amorphous InGaZnO4 (cooled at 3 K/ps), In atom (bonded to 7 O at 2.14 to 2.46 Å), defect-free, quenched sample 7 / HSE06 on r²SCAN geometries (remark: such values missed their lab check, which had only other elements; a learned potential made the glass) / nuclear quadrupole interaction constant C_Q(¹¹⁵In) -135 MHz